Calculated properties

crystal & space group & functional & remark & formation energy from the elements [eV atom⁻¹] \\
\hline
Cs3KRb2Au3Cl3 & #8 & optB88-vdW & doubtful: it includes the strain energy of another functional's geometry & -1.29 \\
2H-VSe2 & P63/mmc & hybrid DFT (HSE06) & doubtful: it includes the strain energy of another functional's geometry & -0.87 \\
V3AlC2 & #194 & DFT (r2SCAN) & - & -0.65 \\
CrP4 & #71 & PET-OMat-S (machine-learned potential) & - & 0.10 \\
WPd3 & #194 & hybrid DFT (HSE06) & - & 0.00 \\
CaIn4BiSb & Cm & DFT (r2SCAN) & doubtful: it relaxed to a cell whose proportions differ from the given one's by over 8% & -0.22 \\
Mg6Rh2Pd & #164 & r2SCAN+SOC & - & -0.43 \\
Si3CN4 & Pm & RPA@r2SCAN & - & -0.39 \\
AgAuSn4 & #123 & DFT (LDA) & - & -0.01 \\
MgAg2SnSe4 & #121 & LAK & doubtful: it includes the strain energy of another functional's geometry & -0.60 \\
HfGaAl & Imma & SG4 & - & -0.48 \\
CdSnGeZnO4 & #6 & SCAN+rVV10 & - & -1.32 \\